crystal & symmetry & functional & result \\
\hline
GdCu3Fe4O12 & Im-3 & r2SCAN+U & nearest neighbours (Cu–O) 1.87 Å; nearest neighbours (Fe–O) 1.99 Å; nearest neighbours (Gd–O) 2.59 Å \\
La2RhAl3 & P63/mmc & r2SCAN & nearest neighbours (Rh–Al) 2.69 Å; nearest neighbours (La–Al) 3.23 Å \\
CuScSnTe3 & Cmcm & r2SCAN+rVV10 & nearest neighbours (Cu–Te) 2.60 Å; nearest neighbours (Sc–Te) 2.93 Å; nearest neighbours (Sn–Te) 3.20 Å \\
YbS₂Cl₂ & #2 & r2SCAN+rVV10 & nearest neighbours (S–S) 1.93 Å; nearest neighbours (Yb–Cl) 2.74 Å \\
HfZr₄Zn & #123 & r2SCAN & nearest neighbours (Zr–Zn) 2.91 Å; nearest neighbours (Hf–Zr) 3.17 Å \\
Y₂Ni₄Zn₅ & #69 & r2SCAN & nearest neighbours (Ni–Zn) 2.41 Å; nearest neighbours (Y–Ni) 2.91 Å \\
Mo₂Ga₂Al₇ & #12 & r2SCAN & nearest neighbours (Ga–Al) 2.58 Å; nearest neighbours (Mo–Al) 2.59 Å \\
SrAg2PdCl6 & P1 & r2SCAN+rVV10 & nearest neighbours (Pd–Cl) 2.30 Å; nearest neighbours (Ag–Cl) 2.57 Å; nearest neighbours (Sr–Cl) 2.90 Å \\
Tl₂(IO₃)₃ & #2 & r2SCAN & nearest neighbours (I–O) 1.80 Å; nearest neighbours (Tl–O) 2.22 Å \\
Ti₆PdN & #2 & r2SCAN & nearest neighbours (Ti–N) 2.01 Å; nearest neighbours (Ti–Pd) 2.54 Å \\
Nb₂Pd₃Cu & #123 & r2SCAN & nearest neighbours (Pd–Cu) 2.63 Å; nearest neighbours (Nb–Pd) 2.80 Å; nearest neighbours (Pd–Pd) 2.82 Å \\
Nb₄Co₅Sb₅ & #82 & r2SCAN & nearest neighbours (Nb–Co) 2.44 Å; nearest neighbours (Co–Sb) 2.50 Å \\
Co₅Ir₄ & #139 & r2SCAN & nearest neighbours (Co–Co) 2.53 Å; nearest neighbours (Co–Ir) 2.53 Å \\
Li₃MnCr₂S₆ & #12 & r2SCAN & nearest neighbours (Mn–S) 2.40 Å; nearest neighbours (Cr–S) 2.41 Å; nearest neighbours (Li–S) 2.52 Å \\
YZr₃Ir₂ & #26 & r2SCAN & nearest neighbours (Zr–Ir) 2.67 Å; nearest neighbours (Y–Ir) 2.79 Å \\
Cu₂MgInS₄ & #121 & r2SCAN & nearest neighbours (Cu–S) 2.30 Å; nearest neighbours (Mg–S) 2.44 Å; nearest neighbours (In–S) 2.47 Å \\